{"formula": "orthorhombic Al2Ti", "sg": "Cmmm, no. 65", "case": "Mo substitutional on Al (site 1 of 3), 1 out of 24", "xc": "MACE-MPA-0 (machine-learned potential)", "substitution energy E_sub [eV]": 0.56}
{"formula": "CoIn2NiSb2", "case": "thin film exposing the (11-20) face, ~9 Å thick ({110} of the parent cubic lattice), outermost Co replaced by Cu", "xc": "DFT (PBEsol)", "remark": "doubtful", "workfunction [eV]": 4.39}
{"formula": "rhombohedral Ag3Ni3Sn2", "sg": "R-3m, no. 166", "case": "(11-20) surface plane, film 6.5 angstroms in thickness", "xc": "r²SCAN+rVV10", "remark": "doubtful: it includes the strain energy of another functional's geometry", "γ_surf [J/m2]": 1.33}
{"formula": "ScAg2Zn", "sg": "Cmcm", "case": "(001) surface, 9.2 Å film", "xc": "mTASK", "workfunction [eV]": 3.68}